rhombohedral Ga4C3 (R-3m)
functional: DFT (PBEsol)
Voigt–Reuss–Hill shear modulus: 102.1 GPa
aggregate Young's modulus Y (VRH): 248.8 GPa
elastic constant C11: 322.9 GPa
elastic constant C12: 107.8 GPa
elastic constant C13: 55.74 GPa

cubic Hg3PbTe4 (P-43m)
functional: DFT (PBEsol)
Voigt–Reuss–Hill shear modulus: 4.10 GPa
aggregate Young's modulus Y (VRH): 11.87 GPa
elastic constant C11: 43.60 GPa
elastic constant C12: 33.73 GPa
elastic constant C44: 3.63 GPa
Poisson's ratio (Hill): 0.447

monoclinic Co2Cu3Fe3 (Pm)
functional: EAM (force field)
Voigt–Reuss–Hill shear modulus: 44.93 GPa
aggregate Young's modulus Y (VRH): 121.3 GPa
Poisson's ratio (Hill): 0.350
polycrystalline longitudinal sound velocity: 4.795 km s⁻¹
isotropic aggregate VS: 2.305 km s⁻¹
Debye temperature ΘD from the average sound velocity: 340.0 K

orthorhombic CaNiGe2 (Cmcm)
functional: MACE-MPA-0 (machine-learned potential)
Voigt–Reuss–Hill shear modulus: 33.44 GPa
aggregate Young's modulus Y (VRH): 87.55 GPa
Poisson's ratio (Hill): 0.309
polycrystalline longitudinal sound velocity: 4.737 km s⁻¹
isotropic aggregate VS: 2.490 km s⁻¹
Debye temperature ΘD from the average sound velocity: 311.9 K

tetragonal Y2FePt3Si4 (P-4m2)
functional: SevenNet-l3i5 (machine-learned potential)
Voigt–Reuss–Hill shear modulus: 41.49 GPa
aggregate Young's modulus Y (VRH): 114.2 GPa
elastic constant C11: 200.3 GPa
elastic constant C12: 108.5 GPa
elastic constant C13: 140.7 GPa
elastic constant C33: 215.5 GPa

Zr2PdAu3Al2 (P3m1)
functional: MACE-MPA-0 (machine-learned potential)
Voigt–Reuss–Hill shear modulus: 55.25 GPa
aggregate Young's modulus Y (VRH): 145.6 GPa
elastic constant C11: 202.6 GPa
elastic constant C12: 111.6 GPa
elastic constant C13: 77.51 GPa
elastic constant C33: 262.3 GPa

tetragonal Ru2NiSnSi2 (P4/mmm), fixed Ru2NiGeSi2 cell
functional: r2SCAN meta-GGA
remark: doubtful: a control may not isolate what it is meant to, or may not be quite as described
Voigt–Reuss–Hill shear modulus: 93.27 GPa
aggregate Young's modulus Y (VRH): 254.2 GPa
elastic constant C11: 440.8 GPa
elastic constant C12: 206.6 GPa
elastic constant C13: 257.7 GPa
elastic constant C33: 458.8 GPa

trigonal Nb10Pb7 (P-31m)
functional: PET-OMat-S (machine-learned potential)
Voigt–Reuss–Hill shear modulus: 32.70 GPa
aggregate Young's modulus Y (VRH): 88.03 GPa
elastic constant C11: 156.8 GPa
elastic constant C12: 90.71 GPa
elastic constant C13: 70.29 GPa
elastic constant C33: 107.9 GPa

BaLi4As2 (R-3m)
functional: PET-OMat-S (machine-learned potential)
Voigt–Reuss–Hill shear modulus: 28.51 GPa
aggregate Young's modulus Y (VRH): 66.84 GPa
elastic constant C11: 79.39 GPa
elastic constant C12: 15.20 GPa
elastic constant C13: 9.22 GPa
elastic constant C33: 79.92 GPa

B3Al5As3Sb5 (R3m)
functional: DFT (PBEsol)
Voigt–Reuss–Hill shear modulus: 35.34 GPa
aggregate Young's modulus Y (VRH): 90.35 GPa
elastic constant C11: 108.7 GPa
elastic constant C12: 41.33 GPa
elastic constant C13: 39.99 GPa
elastic constant C33: 159.8 GPa

trigonal PbH2S2 (P-3m1)
functional: r2SCAN+rVV10
Voigt–Reuss–Hill shear modulus: 7.22 GPa
aggregate Young's modulus Y (VRH): 19.34 GPa
elastic constant C11: 37.09 GPa
elastic constant C12: 24.39 GPa
elastic constant C13: 13.35 GPa

tetragonal Pd7In (I4/mmm)
functional: MACE-MPA-0 (machine-learned potential)
Voigt–Reuss–Hill shear modulus: 45.85 GPa
aggregate Young's modulus Y (VRH): 124.0 GPa
elastic constant C11: 174.8 GPa
elastic constant C12: 118.1 GPa
elastic constant C13: 126.6 GPa
elastic constant C33: 167.7 GPa

monoclinic Sc4SnTe4 (C2/m)
functional: PET-OMAD-S (machine-learned potential)
Voigt–Reuss–Hill shear modulus: 28.87 GPa
aggregate Young's modulus Y (VRH): 71.21 GPa
Poisson's ratio (Hill): 0.233
polycrystalline longitudinal sound velocity: 3.866 km s⁻¹
isotropic aggregate VS: 2.280 km s⁻¹
Debye temperature ΘD from the average sound velocity: 251.1 K

hexagonal YZnSb (P63/mmc)
functional: PET-OMAD-S (machine-learned potential)
Voigt–Reuss–Hill shear modulus: 14.05 GPa
aggregate Young's modulus Y (VRH): 39.28 GPa
elastic constant C11: 86.94 GPa
elastic constant C12: 79.92 GPa
elastic constant C13: 44.14 GPa
elastic constant C33: 78.55 GPa

RbLiMoO4 (P63)
functional: r2SCAN meta-GGA
remark: doubtful: the cell is unstable against strain in DFT
Voigt–Reuss–Hill shear modulus: 11.95 GPa
aggregate Young's modulus Y (VRH): 31.32 GPa
elastic constant C11: 40.44 GPa
elastic constant C12: 19.10 GPa
elastic constant C13: 17.94 GPa
elastic constant C33: 60.23 GPa

TlInF6 (R-3)
functional: DFT (PBEsol)
Voigt–Reuss–Hill shear modulus: 16.25 GPa
aggregate Young's modulus Y (VRH): 37.42 GPa
elastic constant C11: 32.86 GPa
elastic constant C12: -2.96 GPa
elastic constant C13: 20.09 GPa

cubic NbCu2 (Fd-3m)
functional: PET-OMat-S (machine-learned potential)
Voigt–Reuss–Hill shear modulus: 64.00 GPa
aggregate Young's modulus Y (VRH): 169.1 GPa
elastic constant C11: 254.2 GPa
elastic constant C12: 109.2 GPa
elastic constant C44: 58.90 GPa
Poisson's ratio (Hill): 0.321

rhombohedral Al3B2P3As2 (R3m)
functional: PET-MAD-S 1.6 (machine-learned potential)
Voigt–Reuss–Hill shear modulus: 63.50 GPa
aggregate Young's modulus Y (VRH): 155.7 GPa
elastic constant C11: 176.4 GPa
elastic constant C12: 47.36 GPa
elastic constant C13: 43.25 GPa
elastic constant C33: 237.9 GPa

CsSnSb (P63mc)
functional: MACE-MPA-0 (machine-learned potential)
Voigt–Reuss–Hill shear modulus: 10.18 GPa
aggregate Young's modulus Y (VRH): 25.77 GPa
elastic constant C11: 32.00 GPa
elastic constant C12: 11.79 GPa
elastic constant C13: 12.22 GPa
elastic constant C33: 28.27 GPa

triclinic H2InCl5 (P1)
functional: SevenNet-l3i5+D3(BJ) (machine-learned potential)
Voigt–Reuss–Hill shear modulus: 3.52 GPa
aggregate Young's modulus Y (VRH): 8.86 GPa
Poisson's ratio (Hill): 0.257

ScTi4Ga5 (P4/mmm)
functional: PET-OMat-S (machine-learned potential)
Voigt–Reuss–Hill shear modulus: 54.42 GPa
aggregate Young's modulus Y (VRH): 138.8 GPa
elastic constant C11: 151.8 GPa
elastic constant C12: 66.13 GPa
elastic constant C13: 83.31 GPa
elastic constant C33: 159.8 GPa

orthorhombic W3Mo5 (Imm2)
functional: PET-OMAD-S (machine-learned potential)
Voigt–Reuss–Hill shear modulus: 103.4 GPa
aggregate Young's modulus Y (VRH): 275.6 GPa
Poisson's ratio (Hill): 0.332
polycrystalline longitudinal sound velocity: 5.455 km s⁻¹
isotropic aggregate VS: 2.734 km s⁻¹
Debye temperature ΘD from the average sound velocity: 366.4 K

orthorhombic BaCdH4F8 (F222)
functional: SevenNet-0+D3(BJ) (machine-learned potential)
Voigt–Reuss–Hill shear modulus: 10.05 GPa
aggregate Young's modulus Y (VRH): 28.12 GPa
Poisson's ratio (Hill): 0.399
polycrystalline longitudinal sound velocity: 3.971 km s⁻¹
isotropic aggregate VS: 1.625 km s⁻¹
Debye temperature ΘD from the average sound velocity: 235.1 K

W2Al3C5 (R-3m)
functional: PET-OMat-S (machine-learned potential)
Voigt–Reuss–Hill shear modulus: 96.93 GPa
aggregate Young's modulus Y (VRH): 255.2 GPa
elastic constant C11: 386.0 GPa
elastic constant C12: 152.0 GPa
elastic constant C13: 153.4 GPa
elastic constant C33: 395.6 GPa

NiAs-type MgSe
functional: PET-OMat-S (machine-learned potential)
Voigt–Reuss–Hill shear modulus: 31.03 GPa
aggregate Young's modulus Y (VRH): 79.50 GPa
elastic constant C11: 105.7 GPa
elastic constant C12: 43.36 GPa
elastic constant C13: 29.42 GPa
elastic constant C33: 129.0 GPa

trigonal Na2TiF6 (P-31m), fixed Na2ZrF6 cell
functional: PET-MAD-S 1.6 (machine-learned potential)
Voigt–Reuss–Hill shear modulus: 19.09 GPa
aggregate Young's modulus Y (VRH): 47.32 GPa
elastic constant C11: 48.90 GPa
elastic constant C12: 16.15 GPa
elastic constant C13: 20.00 GPa
elastic constant C33: 66.12 GPa

AgAlIBr3 (P1)
functional: PET-MAD-S 1.6 (machine-learned potential)
Voigt–Reuss–Hill shear modulus: 4.22 GPa
aggregate Young's modulus Y (VRH): 10.82 GPa
Poisson's ratio (Hill): 0.283
polycrystalline longitudinal sound velocity: 1.886 km s⁻¹
isotropic aggregate VS: 1.037 km s⁻¹
Debye temperature ΘD from the average sound velocity: 104.8 K

monoclinic Sc6C2N (C2/m)
functional: PET-OMat-S (machine-learned potential)
Voigt–Reuss–Hill shear modulus: 47.92 GPa
aggregate Young's modulus Y (VRH): 120.3 GPa
Poisson's ratio (Hill): 0.255
polycrystalline longitudinal sound velocity: 6.644 km s⁻¹
isotropic aggregate VS: 3.808 km s⁻¹
Debye temperature ΘD from the average sound velocity: 488.0 K

monoclinic PdPt4 (C2/m)
functional: SevenNet-l3i5 (machine-learned potential)
Voigt–Reuss–Hill shear modulus: 58.83 GPa
aggregate Young's modulus Y (VRH): 162.9 GPa
Poisson's ratio (Hill): 0.384
polycrystalline longitudinal sound velocity: 4.076 km s⁻¹
isotropic aggregate VS: 1.768 km s⁻¹
Debye temperature ΘD from the average sound velocity: 237.7 K

trigonal Ba2NiAg3Si2 (P3m1), fixed Ba2NiCu3Si2 cell
functional: r2SCAN meta-GGA
remark: doubtful
Voigt–Reuss–Hill shear modulus: 33.22 GPa
elastic constant C11: 175.0 GPa
elastic constant C12: 74.45 GPa
Poisson's ratio (Hill): 0.350
polycrystalline longitudinal sound velocity: 4.505 km s⁻¹
isotropic aggregate VS: 2.163 km s⁻¹

trigonal Ru2BiO6 (P-31m)
functional: SevenNet-0 (machine-learned potential)
Voigt–Reuss–Hill shear modulus: 24.49 GPa
aggregate Young's modulus Y (VRH): 68.02 GPa
elastic constant C11: 164.1 GPa
elastic constant C12: 116.6 GPa
elastic constant C13: 81.09 GPa
elastic constant C33: 97.36 GPa

cubic Cs2KMoCl6 (Fm-3m)
functional: HSE06 hybrid DFT
Voigt–Reuss–Hill shear modulus: 8.42 GPa
aggregate Young's modulus Y (VRH): 21.91 GPa
elastic constant C11: 41.83 GPa
elastic constant C12: 6.56 GPa
elastic constant C44: 4.88 GPa
largest single-site spin moment (m_max): 2.535 Bohr magnetons